DFT results

Within BEEF-vdW on rev-vdW-DF2 geometries, an ordered monolayer of the phosphonic acid C18H39O3P (R-PO(OH)2 → RPO3H* + ½ H2, R = octadecyl) on bare Cu(100) (5.26 molecules per nm², 2 per cell) (remark: this kind of calculation missed its lab check; such changes were mostly too negative; a proton has passed between the heads, so the equation gives their average form) is found to have a WF shift vs. uncoated substrate of -0.70 eV.
An ordered monolayer of the phosphonic acid C6H7O3P (R-PO(OH)2 → RPO3H* + H*, R = phenyl, H* on a surface anion) on adsorbate-free α-Al2O3(0001) (2.56 molecules/nm², 1 per cell) was studied in optB88-vdW on rev-vdW-DF2 geometries (remark: this kind of calculation missed its lab check; such changes were mostly too negative; protons moved, so the layer isn't quite the equation's product; includes a rearrangement of the surface), where its ΔΦ (vacuum level shift, no band bending) equals -0.55 eV.
An ordered monolayer of the thiol C12H26S (R-SH → RS* + H*, R = dodecyl, H* on a surface anion) on bare (001) surface of the monoclinic polymorph of HfO2 (3.79 molecules/nm², 1 per cell) was studied in rev-vdW-DF2 (remark: this kind of calculation missed its lab check; such changes were mostly too negative), where its ΔΦ (vacuum level shift, no band bending) equals -1.23 eV.
An ordered monolayer of the phosphonic acid C6H7O3P (R-PO(OH)2 → RPO3* + H2, R = phenyl) on clean W(110) (4.72 molecules/nm², 2 per cell) was studied in optB88-vdW on rev-vdW-DF2 geometries (remark: this kind of calculation missed its lab check; such changes were mostly too negative; noisy by about 0.05 eV), where its WF shift vs. uncoated substrate equals -1.73 eV.